Simulation summary

Crystal & Symmetry & System & Theory & Remark & Result \\
\hline
Cr3Si-type trimolybdenum silicide & - & - & r²SCAN+D3(BJ)-ATM & - & density of states within about 0.4 eV of the Fermi level 0.458 states/eV per atom \\
MgLu2Ge2 & P4/mbm & - & DFT-PBEsol & - & density of states within about 0.4 eV of the Fermi level 0.303 states/eV per atom \\
ordered HfSe$_{1.5}$Te$_{0.5}$ & #156 & - & rMS-RPBEl & - & density of states within about 0.4 eV of the Fermi level 0.187 states/eV per atom \\
PdAl$_{2}$ & #225 & lithium at the aluminum position, 1 of 32 replaced & DFT-PBEsol & doubtful & density of states within about 0.4 eV of the Fermi level 0.361 states/eV per atom \\
PtCuAl$_{6}$ & #47 & silicon at the aluminum position (site 1 of 3), 1 of 24 replaced & TM & - & density of states within about 0.4 eV of the Fermi level 0.342 states/eV per atom \\
SrLaIr & #11 & gold at the iridium position, 1 of 8 replaced & v2-sregTM & - & density of states within about 0.4 eV of the Fermi level 0.644 states/eV per atom \\
SrMg$_{6}$In$_{6}$ & #12 & neutral indium-on-magnesium antisite (site 2 of 2), calculated in a cell of 26 atoms & DFT-PBEsol & - & density of states within about 0.4 eV of the Fermi level 0.383 states/eV per atom \\
BaGaGe & P63/mmc & Si substituting for Ge, 25% Si & M11-L & - & density of states within about 0.4 eV of the Fermi level 0.474 states/eV per atom \\
CoPt$_{3}$Ni$_{4}$ & #123 & manganese at the platinum position (site 2 of 2), dopant: Mn, 16.7% & rVV10 & - & density of states within about 0.4 eV of the Fermi level 1.308 states/eV per atom; spin polarisation near the Fermi level -39.01 %; net spin moment of the cell 13.76 μB; largest spin moment on one atom 3.444 μB \\
Ti$_{6}$PtNiSi$_{8}$ & #6 & - & rev-vdW-DF2 & - & density of states within about 0.4 eV of the Fermi level 0.592 states/eV per atom \\
Ag$_{6}$Cu & #139 & neutral nitrogen interstitial, calculated in a cell of 35 atoms & DFT-PBEsol & - & density of states within about 0.4 eV of the Fermi level 0.280 states/eV per atom \\
Co6ZrSi4 & P-6m2 & neutral Si-on-Co antisite (12-fold site), 33-atom cell & DFT (LDA) & - & density of states within about 0.4 eV of the Fermi level 0.630 states/eV per atom \\
RuCo$_{5}$Cu$_{2}$ & #187 & gold at the copper position, dopant: Au, 25% & HSE12 & doubtful: the cells may be in different spin or electronic states, so their differences needn't come from the stated change & density of states within about 0.4 eV of the Fermi level 0.290 states/eV per atom; spin polarisation near the Fermi level -17.88 %; net spin moment of the cell 23.79 μB; largest spin moment on one atom 2.362 μB \\
Mg$_{6}$Rh$_{2}$Pt & #164 & copper at the rhodium position, 1 of 8 replaced & DFT-PBEsol & - & density of states within about 0.4 eV of the Fermi level 0.367 states/eV per atom \\
Ag$_{7}$Cu & #139 & neutral copper-on-silver antisite (next to 8 Ag and 4 Cu), calculated in a cell of 32 atoms & DFT-PBEsol & - & density of states within about 0.4 eV of the Fermi level 0.282 states/eV per atom \\
CaAu$_{2}$Zn$_{2}$Ga$_{2}$ & #166 & aluminum at the zinc position, 1 of 8 replaced & DFT-r2SCAN & - & density of states within about 0.4 eV of the Fermi level 0.350 states/eV per atom \\
NpS$_{2}$ & #129 & antimony at the sulfur position (5-fold site), dopant: Sb, 12.5% & DFT-PBEsol & - & density of states within about 0.4 eV of the Fermi level 2.068 states/eV per atom; spin polarisation near the Fermi level 81.64 %; net spin moment of the cell 12.24 μB; largest spin moment on one atom 3.216 μB \\
AlNbCN & #156 & molybdenum at the niobium position (next to 1 C and 4 N), 1 of 12 replaced & r²SCAN+rVV10 & - & density of states within about 0.4 eV of the Fermi level 0.163 states/eV per atom \\
Zr$_{6}$CO & #155 & - & GAM & - & density of states within about 0.4 eV of the Fermi level 0.747 states/eV per atom \\
TaWIr$_{6}$ & #123 & neutral iridium monovacancy (site 2 of 2), calculated in a cell of 32 atoms & DFT-r2SCAN & - & density of states within about 0.4 eV of the Fermi level 0.423 states/eV per atom \\
Ge5Si2C & Cmm2 & neutral Ge-on-C antisite, 32-atom cell & DFT-HSE06 & - & density of states within about 0.4 eV of the Fermi level 0.016 states/eV per atom \\
Sc3Si5 & P31m & neutral Si vacancy (6-fold site), 24-atom cell & vdW-DF-C09 & - & density of states within about 0.4 eV of the Fermi level 0.376 states/eV per atom \\
Ti$_{2}$NbIn & #225 & - & r²SCAN+SOC & - & density of states within about 0.4 eV of the Fermi level 0.914 states/eV per atom \\
LaCu$_{2}$BiO$_{2}$Te$_{2}$ & #99 & neutral tellurium monovacancy (site 2 of 2), calculated in a cell of 32 atoms & DFT-PBEsol & doubtful: the average over energy may be far from the value at the Fermi level itself, and can even change the other way & density of states within about 0.4 eV of the Fermi level 0.080 states/eV per atom \\
ThFe2Ge2 & I4/mmm & - & DFT-PBEsol & - & density of states within about 0.4 eV of the Fermi level 0.792 states/eV per atom \\
Zr$_{3}$Co$_{2}$Cu$_{3}$ & #157 & - & rev-vdW-DF2 & - & density of states within about 0.4 eV of the Fermi level 0.816 states/eV per atom \\
Mo$_{3}$SnS$_{6}$Se$_{2}$ & #156 & - & BEEF-vdW & - & density of states within about 0.4 eV of the Fermi level 0.069 states/eV per atom \\
MoP2 & Cmc21 & Rh substituting for Mo, 1 in 12 & DFT-PBEsol & doubtful: the average over energy may be far from the value at the Fermi level itself, and can even change the other way & density of states within about 0.4 eV of the Fermi level 0.201 states/eV per atom \\
Ti2IrRh9 & P4/mmm & - & r²SCAN+SOC & - & density of states within about 0.4 eV of the Fermi level 0.851 states/eV per atom \\
Sn$_{6}$Ge$_{5}$Si & #156 & gallium at the tin position (site 4 of 6), 1 of 24 replaced & DFT-r2SCAN & doubtful: the average over energy may be far from the value at the Fermi level itself, and can even change the other way & density of states within about 0.4 eV of the Fermi level 0.120 states/eV per atom \\
Mg2YAg & Cmcm & neutral O interstitial, 32-atom cell & DFT-r2SCAN & - & density of states within about 0.4 eV of the Fermi level 0.550 states/eV per atom \\
TiPt5P & P4/mmm & Cl substituting for P, 1 in 4 & DFT (LDA) & - & density of states within about 0.4 eV of the Fermi level 0.536 states/eV per atom \\